{"compound": "BaNi2Fe8O13(TeO3)2", "space_group": "R3, rhombohedral", "method": "r²SCAN+U+rVV10", "net moment [μB/atom]": 0.0}
{"compound": "DyV8O12", "space_group": "I41/amd", "method": "r²SCAN+U", "remark": "4f moments left out", "net moment [μB/atom]": 0.0}
{"compound": "Mg3TiO5", "space_group": "C2/c, monoclinic", "method": "r2SCAN", "net moment [μB/atom]": 0.0}
{"compound": "NiAl3Ge3", "space_group": "P-3m1, trigonal", "method": "PBEsol", "net moment [μB/atom]": 0.0}
{"compound": "Th2TaOs5B2O2", "space_group": "I4/mmm, tetragonal", "method": "r2SCAN", "remark": "the magnetic order is undecided", "net moment [μB/atom]": 0.0}
{"compound": "Na2BaSnTe4", "space_group": "I-42m, tetragonal", "method": "r²SCAN+rVV10", "net moment [μB/atom]": 0.0}
{"compound": "MgCdSi", "space_group": "P4/nmm, tetragonal", "method": "r2SCAN", "net moment [μB/atom]": 0.0}
{"compound": "SrGa2Sn3", "space_group": "Pmn21, orthorhombic", "method": "r2SCAN", "net moment [μB/atom]": 0.0}
{"compound": "Sr2Gd2O5", "space_group": "C2/m, monoclinic", "method": "r2SCAN", "net moment [μB/atom]": 0.0}
{"compound": "Bi4O5S", "space_group": "P2/c", "method": "r²SCAN+rVV10", "net moment [μB/atom]": 0.0}
{"compound": "VSnAs2", "space_group": "P63/mmc, hexagonal", "method": "r²SCAN+rVV10", "remark": "the magnetic order is undecided", "net moment [μB/atom]": 0.0}
{"compound": "Li6ZnV3O3H6F23", "space_group": "P3", "method": "HSE06", "net moment [μB/atom]": 0.0}